Computed values

Q: What does LDA give for MnAu in Pm-3m (on the lattice of MnPd)?
A: The total magnetic moment per atom is 0.00 Bohr magnetons per atom.

Task: estimate the r²SCAN result for Ni6WO12 in #148.
Answer: total magnetic moment per atom 0.32 Bohr magnetons per atom

Q: What does LDA give for RuIr in Pm-3m?
A: The total magnetic moment per atom is 0.00 Bohr magnetons per atom.

Task: estimate the LDA (VWN) result for EuCd2Ag3 in #65 (on the lattice of EuAg3Au2).
Answer: total magnetic moment per atom 1.18 Bohr magnetons per atom

Q: What does GGA-PBEsol give for FePt2Ni in #65 (+1% biaxial strain in the (001) plane)?
A: The total magnetic moment per atom is 0.00 Bohr magnetons per atom.

Q: What does GGA-PBE give for TaVS5 in Pmm2 (at 3 GPa) (remark: doubtful)?
A: The total magnetic moment per atom is 0.07 Bohr magnetons per atom.

Q: What does GGA-PBE give for Sr2MnCoO6 in #225?
A: The total magnetic moment per atom is 0.58 Bohr magnetons per atom.

Q: What does GGA-PBE give for LaFe9In2 in #127?
A: The total magnetic moment per atom is 1.71 Bohr magnetons per atom.

Task: estimate the PBE+U result for K2FeGe2O6 in #20.
Answer: total magnetic moment per atom 0.36 Bohr magnetons per atom

Task: estimate the GGA-PBE result for VCrSe2 in #12 (-1.2% uniaxial strain along [010]).
Answer: total magnetic moment per atom 0.00 Bohr magnetons per atom

Task: estimate the GGA-PBE result for CrZrCN in R3m (-1.5% biaxial strain in the (0001) plane, other dimensions held) (remark: not the ground state).
Answer: total magnetic moment per atom 0.53 Bohr magnetons per atom

Task: estimate the GGA-PBE result for a sheet of VHfS2Se2 (-1% uniaxial strain along a shortest lattice vector).
Answer: total magnetic moment per atom 0.18 Bohr magnetons per atom

Task: estimate the r2SCAN+rVV10 result for ZrVF6 in #139.
Answer: total magnetic moment per atom 0.00 Bohr magnetons per atom

Task: estimate the MS2 result for zinc manganese oxide in #74 (-0.5% biaxial strain in the (001) plane).
Answer: total magnetic moment per atom 0.29 Bohr magnetons per atom

Q: What does r²SCAN give for Ti2CrFeO6 in #1?
A: The total magnetic moment per atom is 0.00 Bohr magnetons per atom.

Q: What does r²SCAN give for WMoCo6 in P-6m2?
A: The total magnetic moment per atom is 0.43 Bohr magnetons per atom.

Task: estimate the GGA-PBE result for BeMn2S2Se in #156 (remark: not the ground state).
Answer: total magnetic moment per atom 1.63 Bohr magnetons per atom

Q: What does GGA-PBE give for Sc3TiN4 in #221 (on the lattice of YSc3N4)?
A: The total magnetic moment per atom is 0.00 Bohr magnetons per atom.

Task: estimate the PBE+D3(BJ) result for V2SSe3 in #156 (on the lattice of W2SSe3).
Answer: total magnetic moment per atom 0.29 Bohr magnetons per atom

Task: estimate the LDA result for awaruite (Ni3Fe) (+3% biaxial strain in the (001) plane).
Answer: total magnetic moment per atom 1.15 Bohr magnetons per atom
When unstrained Fe0.25Ni0.75 (Pm-3m) is measured, the saturation moment per atom is 1.22 μB (single crystal, 300 K, atomically ordered, volume magnetization).

Task: estimate the GGA-PBEsol result for LaGdCuO4 in #63.
Answer: total magnetic moment per atom 1.00 Bohr magnetons per atom

Task: estimate the r²SCAN result for VNiSi in #216.
Answer: total magnetic moment per atom 0.33 Bohr magnetons per atom

Task: estimate the GGA-PBEsol result for NbMnIrNi in #25 (-0.5% uniaxial strain along [100]).
Answer: total magnetic moment per atom 0.00 Bohr magnetons per atom

Q: What does RPBE give for FeCoNi2B2 in #42 (+2.4% uniaxial strain along [010], other dimensions held)?
A: The total magnetic moment per atom is 0.57 Bohr magnetons per atom.